CdS (space group F-43m), in tension along [110], other stresses relaxed by r²SCAN => length of the most stretched Cd–S bond at 0% tensile strain 2.544 Å, length of the most stretched Cd–S bond at 1% tensile strain 2.548 Å, length of the most stretched Cd–S bond at 2.5% tensile strain 2.553 Å, length of the most stretched Cd–S bond at 5% tensile strain 2.564 Å, length of the most stretched Cd–S bond at 7.5% tensile strain 2.577 Å, length of the most stretched Cd–S bond at 10% tensile strain 2.592 Å